Computed values

When a N substitutional (N_Si) in Si (elemental silicon) (charge 0, spin 1/2, about C3v symmetry, nucleus: Si with 4 Si at 2.35 to 2.36 Å, 5.83 Å from the atom with the most spin, mean of 3 alike) is calculated with PBEsol on HSE06 geometries, the net spin on the atom (in its Voronoi cell) is 0.017 electrons. When the isolated neutral Nb–Ba diatomic system (lowest-energy state found, classical scattering from the repulsive branch, Ba incident on Nb at rest, as a function of laboratory energy) is calculated with scalar-relativistic r2SCAN (remark: not checked against measurements), the nuclear stopping cross section (at 248 eV) is 669 eV Å², the nuclear stopping cross section (at 743 eV) is 1280 eV Å², the nuclear stopping cross section (at 2478 eV) is 2320 eV Å² and the nuclear stopping cross section (at 7434 eV) is 3750 eV Å². We ran HSE on Ga substitutional at the Se site of freestanding single-layer 2H-MoSe2 (remark: a lower bound, as the guest's own compounds aren't counted; not checked against measurements) and found that its formation energy when neutral (Mo-rich, with Ga from solid Ga) is 1.91 eV and its formation energy when neutral (Se-rich, with Ga from solid Ga) is 3.06 eV. When a Zn atom (bonded to 5 O; to 4 O without the defect; 2.54 Å from the defect) at interstitial H (charge +1; as a hydroxyl; nearest metals Zn at 2.3 Å, Zn at 2.3 Å, Zn at 2.5 Å, In at 2.6 Å and In at 2.7 Å) in amorphous In-Ga-Zn-O (In:Ga:Zn = 3:1:2) is calculated with r²SCAN (remark: not checked against measurements; a learned potential made the glass; without the cell's charged background, about 0.2 eV higher per unit of positive charge; with the core hole its sign may differ), the initial-state Zn 1s binding-energy shift (relative to its element's mean in the defect-free film) is -0.09 eV and the initial-state Zn 1s binding-energy shift (relative to the same atom without the defect) is 0.01 eV.